Computed values

Within PBE+D3(BJ), an antimony dopant on a molybdenum site (Sb_Mo) in hexagonal NbMoS4 (P-6m2) (substitution level 1/4) is found to have a substitutional energy of 4.55 eV.
Within PBEsol, a cobalt dopant on an iron site (Co_Fe) in full-Heusler TaFe2Al (substitution level 1/16) is found to have a substitutional energy of 0.16 eV.